Computed values

r²SCAN + dilute-defect thermodynamics gives tungsten disilicide [I4/mmm] (0.2 atomic percent excess silicon) (remark: this method missed its lab check on diffusion in compounds; a lower path may exist; uses lower magnetic states in which it wasn't relaxed; may not be converged with the cell's size) an effective activation energy at 300 °C of diffusion by the divacancy, formation plus migration (in the basal plane) of 6.88 eV.